First-principles data

Compound  Space group  System  Theory  Remark  Result  expt.
KYNb<sub>2</sub>O<sub>6</sub>  P4/mmm  -  r2SCAN meta-GGA  -  theoretical energy band gap 0.00 eV  -
Ga<sub>2</sub>AlBN<sub>4</sub>  Pm  -  SevenNet-l3i5 (machine-learned potential)  -  frequency of the lowest Γ-point optical mode (negative values denote imaginary frequencies) -222.2 1/cm  -
WSnTe<sub>4</sub>  P3m1  under an applied pressure of 3 GPa  WC+SOC  doubtful: the result may have an error that comes from the set-up or the analysis  electronic density of states near the Fermi level (within about 0.2 eV) 0.603 states/eV per atom  -
Mo4Se7S  -  sheet, +2% biaxial strain in its plane  GFN1-xTB (tight binding)  -  directional harmonic mean hole mass ⟨1/m<sub>h</sub>*⟩⁻¹ 1.607 m0; energy relative to the unstrained structure 7.533 meV atom⁻¹; mean in-plane stress (σ<sub>xx</sub> + σ<sub>yy</sub>)/2 (negative in compression) 1.798 N/m  -
InBAlN<sub>3</sub>  P2<sub>1</sub>  -  PET-OMat-S+D3(BJ) (machine-learned potential)  without LO-TO splitting  highest phonon wavenumber at q = 0 (without LO–TO splitting) 898 1/cm  -
RhAgCuIn  Pmmm  -  vdW-DF-cx  -  electronic density of states near the Fermi level (within about 0.2 eV) 0.234 states/eV per atom; average band velocity magnitude at E<sub>F</sub> 6.857 10⁵ m/s  -
FeCo<sub>2</sub>Ni  P4/mmm  with the lattice vectors of FePt<sub>2</sub>Ni  DFT (PBEsol)  -  net spin moment 1.73 Bohr magnetons per atom  -
Ni<sub>2</sub>H  R-3m  -0.5% uniaxial strain parallel to [0001]  DFT (PBE)  -  net spin moment 0.14 Bohr magnetons per atom  -
ZrTi<sub>3</sub>N<sub>4</sub>  C2/m  +2% biaxial strain parallel to (010)  MACE-MPA-0 (machine-learned potential)  -  volume per atom 10.6 Å^3/atom  -
disodium disulfide (NaS)  P6<sub>3</sub>/mmc  starting prototype: NiAs  DFT (PBE)  -  crystal density 2.224 g/cm^3; mean NN distance 2.838 Å; length of lattice vector a 3.404 Å; c 8.191 Å; minimum nearest-neighbour distance for Na 2.838 Å  NaS (α, Na2O2 type, P-62m): density = 2.01 g/cm³
ε-ZrH2  I4/mmm  -  DFT (PBE)  -  frequency of the lowest Γ-point optical mode (negative values denote imaginary frequencies) 1015 1/cm  -
Cs<sub>2</sub>ClBr  P4/mmm  +3% biaxial strain in (001), no Poisson relaxation  GW (G0W0 from PBEsol)  -  theoretical lowest direct bandgap 6.882 eV  -